Calculated properties

[rev-vdW-DF2] reaction Ru(Me-amd)* + H* → Ru* + HMe-amd* on Ru(10-15), HMe-amd: N,N'-dimethylacetamidine, Me-amd: N,N'-dimethylacetamidinate (remark: the saddle is only one stage's, and another may be higher; DFT didn't follow the whole path): dTS(Ru-N), breaking bond = 2.13 Å, nitrogen-hydrogen distance in the activated complex (bond being formed) = 1.68 Å, magnitude of the imaginary vibrational wavenumber at the saddle point, slab kept rigid = 782 cm-1, Bader charge on the adsorbate in the transition state (net) = -0.49 e, ZPE correction to Ea,fwd = -0.09 eV